Calculated properties

LiCuZnSiS$_4$(100) [I$\bar{4}$, No. 82], slab: large by the study of adsorption in HSE06+D4 (starting from r2SCAN's structures) -> adsorption energy of CO by HSE06+D4 -0.60 eV